DFT results

1. TiRhCoZn (F-43m): HSE06 computed bandgap 0.00 eV